Calculations on Au substituting for Cu in MgScCu2Ga2 (P-3m1) (1 in 12) with r2SCAN+rVV10+SOC yield a near-Fermi-level density of states (DOS, window half-width ≈ 0.4 eV) of 0.395 states/eV per atom.